| Formula | Space group | Theory | Result |
|---|---|---|---|
| CmVO$_{4}$ | #141 | r2SCAN+U | free path beyond which half of the heat is carried at 300 K by the Boltzmann equation in r2SCAN+U 57.4 nm; share of the heat-carrying phonons' scattering that is by four-phonon collisions at 300 K by the Boltzmann equation in r2SCAN+U 6.9 % |
| orthorhombic CdNi4O16Pd2Pt2Zn3 | Pmm2 | r2SCAN+U | free path beyond which half of the heat is carried at 300 K by the Boltzmann equation in r2SCAN+U 151.5 nm; share of the heat-carrying phonons' scattering that is by four-phonon collisions at 300 K by the Boltzmann equation in r2SCAN+U 4.8 %; share of the lattice thermal conductivity in r2SCAN+U at 300 K that is left in grains of 50 nm 33 % |
| CuAl$_{2}$O$_{4}$ | #141 | r2SCAN+U | free path beyond which half of the heat is carried at 300 K by the Boltzmann equation in r2SCAN+U 7.6 nm; share of the heat-carrying phonons' scattering that is by four-phonon collisions at 300 K by the Boltzmann equation in r2SCAN+U 13.1 % |
| CuMoO$_{4}$-III | - | r2SCAN+U | free path beyond which half of the heat is carried at 300 K by the Boltzmann equation in r2SCAN+U 21.8 nm; share of the heat-carrying phonons' scattering that is by four-phonon collisions at 300 K by the Boltzmann equation in r2SCAN+U 14.9 %; share of the lattice thermal conductivity in r2SCAN+U at 300 K that is left in grains of 50 nm 64 % |
| Cs$_{7}$Cu$_{7}$O$_{12}$(O$_{2}$)$_{2}$ | #63 | r2SCAN+U | free path beyond which half of the heat is carried at 300 K by the Boltzmann equation in r2SCAN+U 11.5 nm; mean lattice thermal conductivity with one isotope of each element at 300 K by the Boltzmann equation in r2SCAN+U 0.54 W/(m K); share of the heat-carrying phonons' scattering that is by four-phonon collisions at 300 K by the Boltzmann equation in r2SCAN+U 22.3 % |
| BaW$_{2}$O$_{6}$ | #12 | r2SCAN+U | free path beyond which half of the heat is carried at 300 K by the Boltzmann equation in r2SCAN+U 12.7 nm; share of the heat-carrying phonons' scattering that is by four-phonon collisions at 300 K by the Boltzmann equation in r2SCAN+U 7.7 % |
| triclinic BiNiO$_{3}$ | - | r2SCAN+U | free path beyond which half of the heat is carried at 300 K by the Boltzmann equation in r2SCAN+U 42.8 nm; share of the heat-carrying phonons' scattering that is by four-phonon collisions at 300 K by the Boltzmann equation in r2SCAN+U 6.4 % |
| Sr$_{2}$Cu(PO$_{4}$)$_{2}$ | #12 | r2SCAN+U | free path beyond which half of the heat is carried at 300 K by the Boltzmann equation in r2SCAN+U 14.3 nm; share of the heat-carrying phonons' scattering that is by four-phonon collisions at 300 K by the Boltzmann equation in r2SCAN+U 16.3 % |